DFT results

With LDA, we obtain for 12.5% Ce-substituted polar orthorhombic HfO2 (space group Pca21), clustered dopant configuration (zero stress, Hf28Ce4O64 supercell, homogeneous switching via Pbcm with O atoms crossing the cation planes) (remark: not checked against measurements) an activation barrier for ferroelectric switching of 157.7 meV per formula unit, an energy of the switched state relative to the initial state, with the dopant sites unchanged of 0.1 meV per formula unit and a switched charge density along c divided by two (P_s) of 71.8 μC cm⁻². Calculations on polar orthorhombic (Pca21) Hf0.5Zr0.5O2 with Al on 6.25% of the cation sites, Ce on 3.12% of the cation sites and compensating vacancies on 1.56% of the O sites (stress-free, one quasi-random Zr15Hf14Al2CeO63 cell, uniform polarization reversal with the polar and spacer layers swapping roles) with HSE06 on r²SCAN+rVV10 geometries (remark: not checked against measurements) yield an activation barrier for ferroelectric switching of 41.0 meV per formula unit. With HSE06 on r²SCAN+rVV10 geometries, we obtain for Ce-doped polar orthorhombic HfO2 (Pca2₁) with Ce on 6.25% of cation sites (uniform switching through the tetragonal structure, (111) film, ε_biax = -2%, one quasirandom Hf30Ce2O64 cell) (remark: not checked against measurements; the tetragonal structure is distorted) an activation barrier for ferroelectric switching of 48.3 meV per formula unit. Calculations on Ti-doped polar orthorhombic HfO2 (Pca2₁) with Ti on 6.25% of cation sites (uniform switching through the tetragonal structure, (111) film, ε_biax = +3%, one quasirandom Hf30Ti2O64 cell) with r²SCAN+rVV10 (remark: not checked against measurements) yield an activation barrier for ferroelectric switching of 45.8 meV per formula unit, an energy of the switched state relative to the initial state, with the dopant sites unchanged of 9.7 meV per formula unit, a switched charge density along c divided by two (P_s) of 41.2 μC cm⁻² and an out-of-plane spontaneous polarisation of 23.3 μC cm⁻². With LDA, we obtain for polar orthorhombic (Pca21) HfO2 with La on 12.5% of the cation sites, Ti on 6.25% of the cation sites and compensating vacancies on 3.12% of the O sites (stress-free, one quasi-random Hf26La4Ti2O62 cell, uniform polarization reversal with the polar and spacer layers swapping roles) (remark: not checked against measurements; the polar phase is strongly distorted; probably an upper bound) an activation barrier for ferroelectric switching of 21.6 meV per formula unit. Calculations on Gd-doped polar orthorhombic Hf0.5Zr0.5O2 (Pca2₁) with Gd on 6.25% of cation sites and charge-compensating vacancies on 1.56% of O sites ((111) film with ε_xx = ε_yy = -3% in the film plane, one Hf15Zr15Gd2O63 SQS supercell, homogeneous reversal, former spacer layers carrying the polarization afterwards and former polar layers acting as spacers) with LDA (remark: not checked against measurements) yield an activation barrier for ferroelectric switching of 34.4 meV per formula unit, an energy of the switched state relative to the initial state, with the dopant sites unchanged of 22.9 meV per formula unit and a switched charge density along c divided by two (P_s) of 55.5 μC cm⁻². Calculations on wurtzite Al0.67Sc0.33N with Mg on 2.08% of the cation sites and O on 2.08% of the anion sites (zero pressure, single Al31Sc16MgN47O SQS realization, uniform (no nucleation or domain walls) switching through the layered hexagonal structure) with LDA (remark: not checked against measurements) yield an activation barrier for ferroelectric switching of 43.9 meV per formula unit and an energy of the switched state relative to the initial state, with the dopant sites unchanged of 4.7 meV per formula unit. Calculations on wurtzite ZnO with 50% Mg on the cation sublattice, the Mg atoms occupying only every other basal plane (lowest unconstrained ferroelectric switching pathway identified for 48 f.u., Zn24Mg24O48 supercell, zero external stress) with PBEsol (remark: not checked against measurements; its saddle is one of uniform reversal) yield an activation barrier for ferroelectric switching of 35.5 meV per formula unit.